Simulation summary

When H_O (one H on an O site) in amorphous SnO2 (charge -1, with H bonded to Sn at 1.82 Å, Sn at 2.24 Å, and 2.37 Å from the nearest O) is calculated with DFT (r2SCAN) (remark: a learned potential made the glass; this method's wavenumbers just missed their lab check), the highest harmonic wavenumber of H is 1531 cm-1 and the Bader charge of H is -0.50 e.
We ran DFT (r2SCAN) on interstitial hydrogen in amorphous indium lanthanum oxide (In:La = 5:1) (charge -1, with H bonded to In at 1.94 Å, In at 1.94 Å, La at 2.77 Å, and 2.67 Å from the nearest O) (remark: a learned potential made the glass; this method's wavenumbers just missed their lab check) and found that its highest harmonic wavenumber of H is 1457 cm-1 and its Bader charge of H is -0.50 e.